DFT-PBE run on AuCuMn2Sb2 (space group Cm), ε_[001] = -0.5%, uniaxial finished: net magnetic moment μ = 0.00 Bohr magnetons per atom